ωB97M-V//r²SCAN+rVV10 gives the reaction O-H* + IMe → O* and (IMe·H)* (IMe = 1,3-dimethylimidazol-2-ylidene) on amorphous SiO₂ with a methylated surface, used as a model of SiOCH, having 2.8 Si-CH₃ and 1.4 OH per square nanometer (1.45 nm² cell) (remark: r2SCAN+rVV10 missed its lab check on barriers; one patch of a glass that a learned potential made; the slab may have a lower form) an activation energy from the adsorbed state of 0.04 eV and an E_TS − E(separated reactants) of -1.15 eV.
RPBE//r²SCAN+rVV10 predicts that the etch step (*Si)2SiF2 + HF(g) → (*Si)SiF3 + *SiH (HF breaking the Si-Si back bond; once the site has reacted with 1 HF) on silicon (100)-(2×1) with a single hydrogen on each dimer atom (1.18 nm² cell) (remark: r2SCAN+rVV10 missed its lab check on barriers) has an activation barrier relative to the adsorbed state of 1.53 eV, a transition-state energy vs. reactants at infinite separation of 1.55 eV and an E_a,rev of 2.28 eV.
r²SCAN+rVV10 gives the reaction Ge-H* + HfCl4 → Ge-Cl* + HfHCl3 on Si₀.₅Ge₀.₅(100)(2×1) at 1 ML H coverage (one H on each dimer atom) (1.22 nm² cell) (remark: this method missed its lab check on barriers; one random arrangement of the alloy) an activation energy from the adsorbed state of 1.21 eV and an E_TS − E(separated reactants) of 0.70 eV.
optB88-vdW//r²SCAN+rVV10 predicts that the reaction N-H* + SiH4 → N-SiH3* + H2 on amorphous Si₃N₄ with 4.3 NH₂ and 4.3 NH per 100 Å² of surface (1.16 nm² cell) (remark: r2SCAN+rVV10 missed its lab check on barriers; its edge-sharing tetrahedra may be unusually reactive; one patch of a glass that a learned potential made; the saddle may be that of another motion; the slab has a lower form) has an activation energy from the adsorbed state of 1.51 eV and an E_TS − E(separated reactants) of 1.07 eV.
HSE06-D3(BJ)//r²SCAN+rVV10 gives the reaction C4H12NOSi* + H2 → C4H13NOSi + H* at a full inhibitor layer of bis(dimethylamino)dimethylsilane (bound by SiMe2(NMe2)2 + H* → SiC4H12N* + C2H7N; 1.8 per nm²) on amorphous Al₂O₃ film surface with an areal OH density of 7.2/nm² (1.11 nm² cell) (remark: r2SCAN+rVV10 missed its lab check on layers' densities and losses; an unconfirmed saddle; one patch of a glass that a learned potential made; the slab has a lower form) an activation energy from the adsorbed state of 1.83 eV and an E_TS − E(separated reactants) of 1.74 eV.
ωB97M-V//r²SCAN+rVV10 predicts that the reaction C3H9OSi* + H* → C3H10OSi at a full inhibitor layer of hexamethyldisilazane (bound by SiMe3(NHSiMe3) + H* → SiC3H9* + SiC3H11N; 2.5 per nm²) on amorphous HfO₂ film surface with an areal OH density of 6.7/nm² (1.19 nm² cell) (remark: r2SCAN+rVV10 missed its lab check on layers' densities and losses; one patch of a glass that a learned potential made) has an activation energy (E_act) of 0.88 eV, a ΔE_rxn to the adsorbed products of 0.82 eV, a ΔE_r (gaseous product desorbed) of 2.36 eV and a ΔE_des (gaseous product) of 1.54 eV.
r²SCAN+rVV10 predicts that the etch step CHF3(g) → CHF2 (on 1 Ge) + F (on 1 Ge) (CHF3 breaking its C-F bond) on clean Ge(100) surface in the p(2×2) buckled-dimer reconstruction (1.28 nm² cell) (remark: not checked against measurements) has an activation barrier relative to the adsorbed state of 0.98 eV, a transition-state energy vs. reactants at infinite separation of 0.72 eV, an E_a,rev of 2.04 eV and an overall activation barrier (maximum energy increase from any state to a subsequent one) of 0.98 eV.